First-principles data

antipolar orthorhombic (Pbca) ZrO$_{2}$ doped with 6.25 cat.% C, zero pressure, one Zr$_{30}$C$_{2}$O$_{64}$ SQS by DFT (PBEsol) (remark: not checked against measurements) -> energy relative to the polar orthorhombic Pca2_1 phase -2.3 meV per formula unit
scandium trialuminide (Pm$\bar{3}$m), L1_2 structure, uniaxial tension along [110], all other stress components relaxed by r2SCAN meta-GGA -> interatomic distance of the most elongated Al-Sc neighbor pair at 0% strain in tension 2.887 Å, interatomic distance of the most elongated Al-Sc neighbor pair at 1% strain in tension 2.916 Å, interatomic distance of the most elongated Al-Sc neighbor pair at 2.5% strain in tension 2.959 Å, interatomic distance of the most elongated Al-Sc neighbor pair at 5% strain in tension 3.031 Å, interatomic distance of the most elongated Al-Sc neighbor pair at 7.5% strain in tension 3.104 Å, interatomic distance of the most elongated Al-Sc neighbor pair at 10% strain in tension 3.176 Å
Li-Nb co-doped wurtzite GaN with 4.17% Li and 4.17% Nb on the cation sites, zero pressure, one Ga$_{44}$Li$_{2}$Nb$_{2}$N$_{48}$ SQS by r2SCAN+rVV10 (remark: not checked against measurements) -> kt² 2.0 %
O$_{3}$ on NH$_{2}$/NH-covered amorphous Si$_{3}$N$_{4}$ (4.3 and 4.3 per nm², respectively), adsorbed without dissociation, 0.86/nm² by r2SCAN+rVV10 (remark: one small patch, and a learned potential made the glass; the surface is metastable, as it has a lower form; at best metastable, as a reacted form is lower in r2SCAN+rVV10) -> slab deformation energy 1.75 eV, ΔE$_{def}$ of the adsorbate 1.64 eV, interaction energy of the deformed adsorbate and surface -4.83 eV, non-local van der Waals contribution to the adsorption energy -0.22 eV, change in vibrational zero-point energy (ZPE) due to adsorption 0.07 eV, harmonic wavenumber of the highest-frequency adsorbate mode 968 1/cm
gas-phase dissociative electron attachment e⁻ + TiF4(NCMe) → TiF4⁻ + MeCN, NCMe: acetonitrile by r2SCAN-D4//ωB97X-D3(BJ) (remark: not checked against measurements) -> 0 K thermochemical limit for the reaction -0.62 eV
W (Im-3m), coherent twin boundary on (112) by PBEsol on r2SCAN geometries (remark: not checked against measurements) -> fault energy per unit area 741 mJ/m²
bare bixbyite In2O3(111), reaction In* + Al(CH3)3(g) → [1 Al in In's place]* + In(CH3)3(g) at a top In atom (originally bonded to 5 O), 1.78 nm² cell by rev-vdW-DF2//r2SCAN+rVV10 (remark: not checked against measurements) -> reaction energy of the conversion -1.70 eV
wurtzite AlN, (0001) film at +3% biaxial strain by r2SCAN meta-GGA (remark: not checked against measurements) -> longitudinal wave velocity along the c axis at constant electric displacement 10.47 km s⁻¹
V_O with 2 added H near the a-Al$_{2}$O$_{3}$/a-InGa$_{3}$Zn$_{2}$O$_{8}$ interface, 1.2 angstroms inside the Al$_{2}$O$_{3}$ (amorphous) from interface 1 by HSE06 hybrid DFT (remark: one site in one model; a nearby site is lower; a lower state of another sort isn't counted; includes a wider rearrangement of the stack; a lower structure may be missing; the passivant doesn't stay bonded at the defect; its depth differs with its charge; not checked against measurements) -> total energy gain from adding 2 free H atoms, with the Fermi level at the top of the valence band of amorphous InGa$_{3}$Zn$_{2}$O$_{8}$ 10.37 eV, E$_{b}$ relative to 2 free H atoms (positive if bound), E$_{F}$ at midgap of a-InGa$_{3}$Zn$_{2}$O$_{8}$ 7.51 eV
the reaction Mo(OH)* + H* → Mo* + H2O* on Mo(111) by rev-vdW-DF2 (remark: the saddle is only one stage's, and another may be higher; DFT didn't follow the whole path) -> d(Mo–O) at the transition state for the bond being cleaved 2.29 Å, transition-state O–H distance for the bond being formed 1.26 Å, magnitude of the TS imaginary frequency with the slab atoms held fixed 1426 1/cm, q$_{Bader}$(ads) at the TS -0.35 e, ZPE correction to E$_{a}$,fwd -0.08 eV
As substituting for Si at the Σ7 (321)[-111] symmetric tilt grain boundary in diamond-cubic Si, substituting on the most open Si site, charge 0, one solute atom per 1.66 nm² by r2SCAN meta-GGA (remark: not checked against measurements; a carrier is delocalized, so it depends on the cell's size) -> E$_{seg}$ relative to a substitutional site in bulk Si (negative if bound) -0.42 eV
asymmetric 46.4° grain boundary (12 -11 5)/(16 -3 -5) (Σ29) in fcc Rh by r2SCAN meta-GGA -> largest interstitial void radius (void center to nearest nucleus) 2.17 Å